DFT results

With HSE06 on r2SCAN+rVV10 geometries, we obtain for cubic (B1) Al0.67Sc0.33N with 4.17% cation-site Be and 4.17% anion-site O substitution (σ = 0, single SQS configuration, Al30Sc16Be2N46O2) (remark: this method missed its lab check) a theoretical band gap (counting any defect levels) of 2.64 eV.

With ωB97X-D3(BJ), we obtain for the gas-phase reaction Ru(chd)(CO)2 + C6H5OH → RuH(OC6H5)(chd)(CO)2 (second reactant: a molecular model of a phenolic hydroxyl; surface modeled: an oxidised carbon mask, or a resist; chd: 1,3-cyclohexadiene) a reaction entropy at 298 K and 1 bar of -173.5 J/(mol K) and a zero-point contribution to the reaction enthalpy of -5.2 kJ/mol.

With ωB97M-V//ωB97X-D3(BJ), we obtain for the gas-phase dissociation MoCpCl(CO)3⁻ → MoCp(CO)3⁻ + Cl (remark: not checked against measurements) a dissociation energy at 0 K of 2.33 eV.

With transition-state theory on rev-vdW-DF2//r2SCAN+rVV10, we obtain for the reaction [C2H5S]* + Mo(CO)6 → [C2H5S]Mo(CO)5* + CO at a full inhibitor layer of ethanethiol (bound by EtSH → C2H5S* + ½ H2; 5.9 per nm²) on bare (110) face of molybdenum (1.54 nm² slab cell, gas phase at 10 Pa) (remark: not checked against measurements; from a constrained structure, not a true saddle; with estimated vibrations) a Arrhenius activation energy of the reaction from the adsorbed state (250 °C) of 4.13 eV, a log10 of the rate constant of the reaction from the adsorbed state in s⁻¹ (250 °C) of -30.8 and a log10 of the reaction probability per collision (250 °C) of -44.7.

Calculations on hexafluoroacetylacetone (enol) adsorbed on bare RuO2(110) (molecularly adsorbed at 0.85 per nm²) with rev-vdW-DF2 (remark: at best metastable, as a reacted form is lower in r2SCAN+rVV10) yield a shortest bond from adsorbate O to surface Ru of 2.00 Å.

With r2SCAN+rVV10, we obtain for the reaction Ru(PhEt)(Et-chd) → C16H21Ru* + H* (by C-H scission; Ru(PhEt)(Et-chd) = (1-ethyl-1,4-cyclohexadiene)(ethylbenzene)ruthenium) on amorphous WO3 with 4.1 OH per nm² (a model of tungsten's native oxide) (1.46 nm² cell) (remark: not checked against measurements; one patch of a glass that a learned potential made; the path runs on past a lower product) a reaction energy (from the separated reactants to the adsorbed products) of 0.08 eV.

With r2SCAN-D4//ωB97X-D3(BJ), we obtain for the gas-phase electron-impact dissociative ionization CoH(CO)2 + e⁻ → H⁺ + Co(CO)2 + 2e⁻ (remark: not checked against measurements; the double hybrid and the other functionals disagree) a thermochemical threshold energy at 0 K of 15.80 eV.

With r2SCAN, we obtain for Cu on W's site in amorphous W36Si14N50 (mean over sites) (remark: a learned potential made the glass) a Bader charge of Cu of 0.34 e, a Bader volume of Cu of 12.2 Å³, a magnetic moment of Cu of 0.0 μB and a distance from Cu to its nearest atom of 2.02 Å.

With ωB97M-V//ωB97X-D3(BJ), we obtain for the gas-phase dissociation ReO2Me⁺ → ReO2 + CH3⁺ (remark: not checked against measurements) a dissociation energy at 0 K of 4.14 eV.

With scalar-relativistic r2SCAN, we obtain for an isolated pair of neutral P and I atoms (lowest electronic state found) a highest occupied orbital energy (0.6 Å apart) of -3.21 eV, a highest occupied orbital energy (0.7 Å apart) of -3.68 eV, a highest occupied orbital energy (0.8 Å apart) of -3.68 eV, a highest occupied orbital energy (0.9 Å apart) of -3.64 eV, a highest occupied orbital energy (1 Å apart) of -3.64 eV and a highest occupied orbital energy (1.1 Å apart) of -3.68 eV.

Calculations on an O atom (bonded to 2 In and 1 Ga; 3.97 Å from the defect) at interstitial H (charge +1; as a hydroxyl; nearest metals In at 2.5 Å, In at 2.7 Å, Ga at 2.7 Å, Ga at 2.9 Å and In at 3.1 Å) in amorphous InGaZnO4 with r2SCAN (remark: not checked against measurements; a learned potential made the glass; without the cell's charged background, about 0.2 eV higher per unit of positive charge; with the core hole its sign may differ) yield an initial-state O 1s binding-energy shift (relative to its element's mean in the defect-free film) of -0.56 eV and an initial-state O 1s binding-energy shift (relative to the same atom without the defect) of 0.07 eV.

With rev-vdW-DF2, we obtain for CH2CHC adsorption on Ru/Si-terminated CsCl-type RuSi(110) (remark: this method missed its lab check) a formation energy (against CH4(g) and H2(g)) of 3.27 eV.